Computed values

| formula | system | functional | remark | ⁶⁷Zn HFC tensor eigenvalue of least magnitude [MHz] | principal component of A(⁶⁷Zn) with the second-largest absolute value [MHz] | principal component of A(⁶⁷Zn) with the largest absolute value [MHz] |
|---|---|---|---|---|---|---|
| B4 zinc(II) oxide | Ag–vacancy defect pair ($\mathrm{Ag_{Zn}}$–$\mathrm{V_{O}}$), charge 0, spin 1/2, about Cs symmetry, nucleus: Zn with 3 O at 1.93 to 1.94 Å, 2.79 Å from the atom with the most spin | HSE06 | this charge is never the stable one; the isotropic part lacks core polarization | 41.8 | 42.2 | 60.0 |